DFT results

Formula; Space group; System; Theory; Surface energy [J/m2]
YMn4Ga4Al4; I4/mmm; (110) surface; r²SCAN; 1.57
Hg₅Te₄S(101̄0) surface; P3m1, no. 156; -; r²SCAN+rVV10; 0.20
Cu₂HfGa(101̄0) surface; P6₃/mmc, no. 194; -; PBEsol; 2.02
V5GaC2; Immm; (013) surface; r²SCAN+rVV10; 2.94
Ag₂BeSiS₄(100) surface; I4̄, no. 82; -; r²SCAN; 0.61
Mg2ZnAs2; P3m1; (10-12) surface; r²SCAN+rVV10; 0.77
Sr2ScSbO6; P21/c; (11-3) surface; r²SCAN+rVV10; 1.69
Fe₇Co₄Ga(122) surface; P1̄, no. 2; -; r²SCAN; 2.43